We ran r2SCAN+rVV10 on hexagonal ordered Cd0.5Hg0.5Se0.5Te0.5 [P-6m2, no. 187] and found that its directionally averaged hole effective mass (harmonic mean) is 0.229 mₑ.
We ran r2SCAN-L on orthorhombic PbCdAg2S2Se2 [Fmm2, no. 42] and found that its calculated E_gap is 0.00 eV.
We ran rev-vdW-DF2 on tetragonal GaAuSe2 [P-4m2, no. 115] (remark: without LO-TO splitting) and found that its highest phonon wavenumber at q = 0 (without LO–TO splitting) is 236 cm^-1.
When trigonal AlB2As3 [P3m1, no. 156] is calculated with PBEsol, the average volume per atom is 16.5 Å^3/atom.